First-principles data

Compound; Space group; Case; Method; Remark; Result; observed
beta-triuranium octoxide; -; -; r²SCAN+U; -; "U phonon band center 153 cm^-1; O phonon band center 348 cm^-1"; -
rhombohedral BiO3Y; R3c, No. 161; -; r2SCAN meta-GGA; -; "n (E ⊥ c) 2.219; n (E ∥ c) 2.184"; -
Sr2CoRhO6; C2/m; -; r²SCAN+U; -; "one-dimensional rms displacement of Sr atoms at 0 K 0.041 angstrom; one-dimensional rms displacement of Co atoms at 0 K 0.039 angstrom; one-dimensional rms displacement of Rh atoms at 0 K 0.029 angstrom; one-dimensional rms displacement of O atoms at 0 K 0.060 angstrom"; -
RuB; P-6m2; at 600 K; r2SCAN meta-GGA; -; "cubic-to-harmonic force ratio in percent at classical thermal displacements 17; 4ph percentage of the scattering rate of heat-carrying modes 7; 100 × κC/(κP + κC) 0.00"; -
trigonal ordered Mg0.125Zn0.875O; P3m1, No. 156; -; r2SCAN meta-GGA; without LO-TO splitting; top zone-centre optical mode 557 cm^-1; -
orthorhombic barium magnesium fluoride; Cmcm, No. 63; mobile electrons; HSE06 + SOC; -; "absolute Seebeck coefficient S(T = 900 K) at doping level N = 1e+18 cm⁻³ -548 μV K⁻¹; absolute Seebeck coefficient S(T = 900 K) at doping level N = 1e+19 cm⁻³ -352 μV K⁻¹; absolute Seebeck coefficient S(T = 900 K) at doping level N = 1e+20 cm⁻³ -167 μV K⁻¹"; -
HfZrS4; C2/m; at 300 K; r²SCAN+rVV10; -; "median phonon group velocity (heat-carrying modes, minimum-κ direction) 1.5 km/s; median τ of heat-carrying phonons along the direction of lowest κ 36 ps"; -
tetragonal dicobalt boride; I4/mcm, No. 140; temp. 300 K; r2SCAN meta-GGA; "metallic, and in good metals electrons carry most of the heat; the lattice part leaves out scattering by electrons, so may be too high"; "κe at 300 K (Wiedemann–Franz, PBEsol) 49 W/mK; lattice component of thermal conductivity (κl) 16 W/mK; κ_lat without phonon-isotope scattering 16 W/mK; κph with boundary scattering for 100 nm grains 10 W/mK; thermal diffusivity due to phonons 4.1 mm²/s; isochoric volumetric heat capacity 3.93 MJ/(m³ K); specific-heat-weighted anharmonic phonon linewidth in percent of frequency 2.3"; thermal conductivity = 14 W/(m K)
β-lithium phosphate; -; -; r2SCAN meta-GGA; -; "highest longitudinal piezoelectric constant e 0.64 C/m²; longitudinal d_max 6.1 pC/N; max. shear d coefficient 8.2 pC/N; absolute value of the hydrostatic piezoelectric charge coefficient 0.2 pC/N; largest longitudinal piezoelectric voltage constant 108 mV m/N; largest squared thickness coupling factor 5.3 %"; -
orthorhombic Cs2Pd3Se4; Fmmm, No. 69; positive charge carriers (holes); HSE06 + SOC; -; "(S²σ/τ)_max at T = 300 K 14 ×10¹⁰ W/(m K² s); (S²σ/τ)_max at T = 600 K 25 ×10¹⁰ W/(m K² s); (S²σ/τ)_max at T = 900 K 31 ×10¹⁰ W/(m K² s)"; -
Ba3Cr2S6; R-3c; -; r2SCAN meta-GGA; -; "high-frequency edge of the phonon DOS 330 cm^-1; average phonon frequency 182 cm^-1; Debye temp. (from avg. phonon frequency) 349 K; largest gap in the vibrational density of states (VDOS) 0 cm^-1; vibrational zero-point energy 33.8 meV/atom; specific heat capacity at constant volume cV (T = 298 K) 0.359 J g⁻¹ K⁻¹"; -
orthorhombic AuTe2Y; Ima2, No. 46; -; r²SCAN+rVV10 and r²SCAN; -; "maximum thickness-shear electromechanical coupling coefficient k² 0.3 %; largest effective transverse piezoelectric coefficient of a clamped film 0.45 C/m²; maximum thin-film energy harvesting figure of merit 1.4 GPa"; -
NASICON-type silver titanium phosphate; -; -; r2SCAN meta-GGA; -; "average linear thermal expansivity at T = 300 K 0.2 ×10⁻⁶ K⁻¹; linear thermal expansivity α averaged over the range 300–1000 K 1.4 ×10⁻⁶ K⁻¹; coefficient of thermal expansion at 300 K in the full quasiharmonic approximation 0.0 ×10⁻⁶ K⁻¹; Grüneisen parameter γ at 300 K 0.03; thermal pressure coefficient γV at 300 K 0.07 MPa/K; ΔVZP/V_static 0.57 % of volume"; -
glaserite-type K1.5Na0.5CrO4; -; -; r2SCAN meta-GGA; -; "electron Fröhlich coupling constant 14.6; averaged LO-phonon energy ELO 27 meV"; -
triclinic AgCrO8P2; P-1, No. 2; temp. 600 K; r²SCAN+U; -; "cubic-to-harmonic force ratio in percent at classical thermal displacements 22; 4ph percentage of the scattering rate of heat-carrying modes 19; 100 × κC/(κP + κC) 16"; -
tetragonal GaHfO6Sb; P42nm, No. 102; -; r2SCAN meta-GGA; -; theoretical band gap 3.22 eV; -
CaAuAl; Pnma; -; r2SCAN meta-GGA; -; "averaged Ca self-IFC 74 N/m; averaged Au self-IFC 82 N/m; averaged Al self-IFC 84 N/m"; -
tetragonal magnesium germanium phosphide; P-4m2, No. 115; temp. 600 K; r2SCAN meta-GGA; -; "50% quantile of the κL-weighted phonon frequency distribution 72 cm^-1; 90% quantile of the κL-weighted phonon frequency distribution 152 cm^-1"; -
orthorhombic ordered Mg0.5Zn0.5S; Pmc21, No. 26; -; r2SCAN meta-GGA; -; "refractive index na (E ∥ a) 2.130; n (E ∥ b) 2.101; n (E ∥ c) 2.132"; -
orthorhombic manganese sulfate; Pmn21, No. 31; -; r²SCAN+U; -; "Mn phonon band center 172 cm^-1; S phonon band center 686 cm^-1; O phonon band center 511 cm^-1"; -
triclinic MgMo2O10P2; P1, No. 1; -; HSE06 hybrid DFT; -; "high-frequency dielectric constant ε∞ 4.89; index of refraction (n) 2.21; double refraction 1.099; reflectance R (hν < Eg) 0.142; electronic polarizability αe 25.3 Å³ per formula unit"; -
monoclinic Ni2O7PV; Cm, No. 8; temp. 600 K; r²SCAN+U; -; "phonon thermal conductivity along the a axis 2.1 W/mK; lattice thermal conductivity along the b axis 1.9 W/mK; lattice thermal conductivity along the c axis 2.1 W/mK"; -
3R-WSe2; R3m; at 600 K; r²SCAN+rVV10; -; "v_median of heat carriers along the axis of largest κ 2.3 km/s; median τ of heat-carrying phonons along the κ_max direction 21 ps"; -
perovskite rubidium manganese fluoride; Pm-3m, No. 221; -; r²SCAN+U and HSE06; -; highest polar LO phonon frequency 466 cm^-1; -